{"formula": "tetragonal CaWO4 (calcium tungstate)", "sg": "#88", "case": "(001) slab, 11.5 Å thick layer", "xc": "HSE06@PBE", "ionization potential (IP) [eV]": 8.84}
{"formula": "rhombohedral Zr3PtS8", "sg": "#166", "case": "O_i⁰ defect, relative to the pure elements, supercell of 24 atoms", "xc": "SevenNet-l3i5+D3(BJ) (machine-learned potential)", "defect formation enthalpy ΔH_f [eV]": 2.01}
{"formula": "rhombohedral ordered CdS0.5Se0.5", "sg": "#160", "case": "S_Se⁰ defect, relative to the pure elements, supercell of 28 atoms", "xc": "PBE+D3", "remark": "doubtful: it includes the strain energy of another functional's geometry", "defect formation enthalpy ΔH_f [eV]": -0.26}
{"formula": "monoclinic ordered Ge0.5Si0.5O2", "sg": "#4", "case": "(001) slab, 21.1 Å thick layer", "xc": "vdW-DF-C09", "electron affinity χ [eV]": 5.09}
{"formula": "GeSiCSn", "sg": "R3m", "case": "(11-20) surface, 7.5 Å film", "xc": "PBE", "calculated smallest valence-to-conduction band gap at the same k-point [eV]": 0.281}
{"formula": "rhombohedral RbLi6BiO6", "sg": "#166", "case": "Va_Li⁰ defect, 28 atoms/cell", "xc": "PBE+D3(BJ)", "net magnetic moment of the simulation cell (spin only) [μ_B]": 0.969, "largest local magnetic moment (spin contribution) [μ_B]": 0.115}
{"formula": "orthorhombic InGa2AlSb4", "sg": "#25", "xc": "PBEsol", "unit-cell parameter a [Å]": 4.399, "b [Å]": 8.798, "cell length c [Å]": 6.242}
{"formula": "CuPt-ordered In0.5Ga0.5P", "sg": "#160", "case": "(11-20) slab, 8.0 Å thick layer", "xc": "r2SCAN", "average nearest-neighbor distance [Å]": 2.386, "film thickness (nucleus to nucleus) [Å]": 6.762, "closest atom–atom distance [Å]": 2.320}
{"formula": "trigonal BiSbTe2", "sg": "#156", "case": "Sb_i⁰ defect, relative to the pure elements, supercell of 36 atoms", "xc": "PET-OMat-S+D3(BJ) (machine-learned potential)", "defect formation enthalpy ΔH_f [eV]": 1.72}
{"formula": "trigonal CaAgGaSb2", "sg": "#156", "case": "(11-20) slab, 6.8 Å thick layer", "xc": "PBEsol", "average nearest-neighbor distance [Å]": 2.750, "film thickness (nucleus to nucleus) [Å]": 5.295, "closest atom–atom distance [Å]": 2.603}
{"formula": "alpha-zirconium", "sg": "#194", "case": "(0001) slab, 15.4 Å thick layer", "xc": "PBEsol", "mean density of states in a window of roughly ±0.2 eV centred on E_F [states/eV per atom]": 1.295}
{"formula": "wurtzite BP", "sg": "P63mc", "case": "(10-10) surface, 11.0 Å film", "xc": "rSCAN", "ionization potential (IP) [eV]": 5.21}
{"formula": "orthorhombic AgCuAl", "sg": "#44", "case": "(100) slab, 4.5 Å thick layer", "xc": "PET-MAD-S 1.6 (machine-learned potential)", "remark": "doubtful", "surface energy γ [J/m2]": 1.45}
{"formula": "tetragonal IrRhAl2", "sg": "#123", "case": "(110) slab, 6.3 Å thick layer", "xc": "r2SCAN", "electron work function [eV]": 4.93}
{"formula": "In5GaAsSb5", "sg": "Cm", "xc": "LAK", "calculated band-gap energy [eV]": 0.00}
{"formula": "rhombohedral ordered In0.5Ga0.5As", "sg": "#160", "case": "Va_As⁰ defect (next to 1 Ga and 3 In), 32 atoms/cell", "xc": "r2SCAN", "remark": "doubtful", "net magnetic moment of the simulation cell (spin only) [μ_B]": 0.333, "largest local magnetic moment (spin contribution) [μ_B]": 0.022}
{"formula": "Li4H4SeSO10", "sg": "P1", "xc": "MACE-MPA-0 (machine-learned potential)", "shear sound speed (polycrystalline) [km/s]": 2.858, "Debye temperature from elastic wave velocities [K]": 418.6}
{"formula": "orthorhombic ordered Hf0.5Ti0.5N", "sg": "#59", "case": "(010) slab, 6.6 Å thick layer", "xc": "PBE", "electron work function [eV]": 2.26}
{"formula": "tetragonal NiCu3Al4", "sg": "#123", "xc": "PBE", "mean density of states in a window of roughly ±0.4 eV centred on E_F [states/eV per atom]": 0.239}
{"formula": "LaYNb2O8", "sg": "C2", "xc": "r2SCAN", "cell volume per atom [Å³/atom]": 13.1}
{"formula": "orthorhombic B3P2As", "sg": "#44", "case": "S_As defect, 1-in-5 replacement", "xc": "r2SCAN", "remark": "doubtful", "substitution energy [eV]": 1.16}
{"formula": "CdI2-type magnesium iodide", "sg": "#164", "case": "two-dimensional crystal, 1 monolayer", "xc": "PBE+D3(BJ)", "electron affinity χ [eV]": 2.71}
{"formula": "trigonal Cs2PtC2", "sg": "#164", "xc": "PBE", "calculated smallest valence-to-conduction band gap at the same k-point [eV]": 1.306}
{"formula": "rhombohedral LaScH4", "sg": "#166", "case": "(11-20) slab, 5.5 Å thick layer", "xc": "PBE", "electron work function [eV]": 2.02}